## fragmentation of surface-bound Ti(CH$_3$C(CH$_3$)O) into adsorbed atomic titanium and adsorbed CH$_3$C(CH$_3$)O on the aluminum-terminated Al$_3$Ti(110) facet
r2SCAN+rVV10//rev-vdW-DF2 results
remark: this method puts whole depositions too far uphill; may include the slab's own magnetism
energy of reaction with all species adsorbed separately: 1.16 eV

## amorphous Si$_3$N$_4$ with 4.3×10¹⁴ cm⁻² NH$_2$ and 4.3×10¹⁴ cm⁻² NH, reaction C2F3O2* + H2 → CF3COOH + H* at a full inhibitor layer of CF3COOH (bound by CF3COOH + NH2* → C2O2F3* + NH3; 3.4 per nm²), A = 1.16 nm², P = 10 Pa
transition-state theory on r2SCAN+rVV10 results
remark: this method missed its lab check on layers' densities and losses; its edge-sharing tetrahedra may be unusually reactive; one patch of a glass that a learned potential made; the slab has a lower form
Arrhenius activation energy of the reaction from the adsorbed state at 250 °C: 1.98 eV
base-10 logarithm of the Arrhenius A factor for reaction from the adsorbed precursor state in s⁻¹ at 250 °C: 10.0
decadic logarithm of the rate coefficient in s⁻¹ for reaction out of the adsorbed state at 250 °C: -9.1
log10 of the back-reaction rate constant in s⁻¹ at 250 °C: -2.4
E$_A$ (Arrhenius) for volatile product desorption at 250 °C: 0.80 eV
log₁₀ of the Arrhenius prefactor for desorption of the gaseous reaction product, in s⁻¹, at 250 °C: 17.1

## pristine molybdenum (110) surface, one impact of a neutral 25 eV Ar atom, normal impact on a slab at 0 K, aimed 0.1 Å off center in the widest gap between top atoms, with top Mo atoms 1.56 and 1.72 Å off the incident axis, signed depth from the topmost host atom, negative outward
r2SCAN molecular dynamics results
remark: one trajectory, not a mean
kinetic energy of the impinging particle at a simulation time of 1.2 fs: 25.03 eV
kinetic energy of the impinging particle at a simulation time of 7.1 fs: 24.98 eV
kinetic energy of the impinging particle at a simulation time of 13 fs: 24.62 eV
kinetic energy of the impinging particle at a simulation time of 19 fs: 23.43 eV
kinetic energy of the impinging particle at a simulation time of 25.3 fs: 19.57 eV
kinetic energy of the impinging particle at a simulation time of 32.8 fs: 9.79 eV

## m-Hf$_{0.5}$Zr$_{0.5}$O$_2$ (110) slab in vacuum (P21/c, 16 cation layers), bare, with alternating planes of hafnium and zirconium
r2SCAN+rVV10 results
remark: not checked against measurements
cation sublattice layer spacing L13–L14 (L1 at the face with the higher vacuum level E$_{vac}$): 1.447 Å
cation sublattice layer spacing L14–L15 (L1 at the face with the higher vacuum level E$_{vac}$): 2.257 Å
cation sublattice layer spacing L15–L16 (L1 at the face with the higher vacuum level E$_{vac}$): 1.272 Å

## the transition state of the gas-phase silylation RuCp2 + SiH4 → Ru(SiH3)Cp + CpH, singlet path, step 1 of 2
ωB97X-D3(BJ) results
r(H–C) for the bond made in the reaction: 2.63 Å
Mayer bond order (MBO) of the H–C bond created during the reaction: 0.00

## TiN (Fm$\bar{3}$m, No. 225), type-B close-packed step edge with a triangular microfacet on the N-terminated (111) face, (553) vicinal model, 11.2 Å terrace width, non-reconstructed one-layer step, energetically preferred edge termination in PBEsol halfway between the chemical potential limits, 3-coordinate N as its lowest-coordinated atom, nitrogen deficiency of 0.67 atoms per edge repeat referenced to crystal and terraces
RPBE on rescaled PBEsol geometries results
remark: such dipoles came out smaller than the few measured ones
electric dipole moment of one repeat length of step (positive for work function change ΔΦ < 0): 1.583 D

## an O vacancy in a stack of amorphous HfO2 between Pt(111) electrodes, 2.1 Å from the electrode's outer plane at interface 2, at a site bonded to 2 Hf + 1 Pt, 9.9×10¹³ per cm²
LAK results
remark: one site in one model; run without spin
number of electrons transferred from the defect to the electrode (Bader): 0.97

## amorphous InGaZnO$_4$, O atom (bonded to 1 In, 2 Ga and 1 Zn; 2.85 Å from the defect) at an O vacancy holding two H (charge +2; as one H on metal and a hydroxyl; the missing O was bonded to 1 In, 1 Ga and 1 Zn; nearest metals Zn at 1.9 Å, Ga at 2.0 Å, In at 2.5 Å, Ga at 2.7 Å and Ga at 3.1 Å)
r2SCAN meta-GGA results
remark: not checked against measurements; a learned potential made the glass; without the cell's charged background, about 0.2 eV higher per unit of positive charge; with the core hole its sign may differ
initial-state O 1s core-level binding energy shift relative to the O average in the defect-free film: -0.02 eV
initial-state oxygen 1s core-electron binding energy minus that of the same atom without the defect: 0.05 eV

## TaN (P-6m2), free-standing 0.76 nm thick (10-10) film, 6 atomic layers, unlike faces with the top one Ta-terminated
RPBE on rescaled r2SCAN geometries results
remark: not checked against measurements
per-atom excess energy E$_{exc}$ vs. bulk (0 K): 0.440 eV atom⁻¹
(E − E$_{bulk}$)/A at 0 K (A the nominal surface area): 2.45 J m-2

## gas-phase reaction TaF5(NH3) → TaF5 + NH3
ωB97M-V//PBE0-D3(BJ) results
remark: not checked against measurements
bond dissociation enthalpy, ΔH_298: 128.6 kJ/mol
Δ$_r$G (298 K, 1 bar): 87 kJ/mol
Δ$_r$G (500 K, 1 bar): 58 kJ/mol
Δ$_r$G (700 K, 1 bar): 30 kJ/mol

## β-Ga2O3 (C2/m), Si on Ga's site next to a vacancy of Ga, charge -1, spin 1/2, on the Ga site with 4 O at a mean 1.84 Å and the Ga site with 4 O at a mean 1.84 Å, about Cs symmetry, nucleus: Ga with 6 O at 1.91 to 2.05 Å, 2.05 Å from the atom with the most spin, mean of 2 alike
r2SCAN on HSE06 geometries results
remark: this charge is never the stable one; the isotropic part lacks core polarization; in a test radical the isotropic part was over 25% off the all-electron value
⁶⁹Ga isotropic hyperfine coupling: -87.9 MHz
dipolar hyperfine coupling T(⁶⁹Ga) (A∥ = A$_{iso}$ + 2T): 0.90 MHz

## gas-phase reaction vtms → CH3CHCH2 + Si(CH3)2, vtms: vinyltrimethylsilane, SiC5H12
optB88-vdW//PBE0-D3(BJ) results
remark: not checked against measurements
reaction enthalpy at 298 K: 247.3 kJ/mol